First-principles data

orthorhombic Ru3Ni [Pmm2, orthorhombic]; PBEsol; bulk modulus B 318 GPa
tetragonal Pt2CoAl4 [P4/mmm, tetragonal]; HISS; bulk modulus B 161 GPa
monoclinic HfZrPtS6 [Cm, monoclinic], on the lattice of HfZrPtSe6; rVV10; bulk modulus B 14 GPa
AsSeBr [P63mc]; HSE06+D3; bulk modulus B 23 GPa
cubic VIn4 [Im-3m, cubic]; r2SCAN; bulk modulus B 62 GPa
monoclinic CdZn4Se3Te2 [Cm, monoclinic]; Stillinger-Weber (force field); bulk modulus B 68 GPa
cubic InAlO3 [Pm-3m, cubic]; PBEsol; bulk modulus B 195 GPa
rhombohedral PbLaZnNbO6 [R3, rhombohedral]; MACE-MPA-0 (machine-learned potential); bulk modulus B 94 GPa
Ca3Ta2O3Se4 [P63]; SevenNet-l3i5 (machine-learned potential); bulk modulus B 49 GPa
tetragonal MnFe4Ni15 [P4/mmm, tetragonal]; PET-OMat-S (machine-learned potential); bulk modulus B 165 GPa
tetragonal Pd2SSe [P-4m2, tetragonal]; GAM; bulk modulus B 69 GPa
rhombohedral MgHg3S2Se2 [R3m, rhombohedral], on the lattice of MgCd3S2Se2; PBEsol; bulk modulus B 59 GPa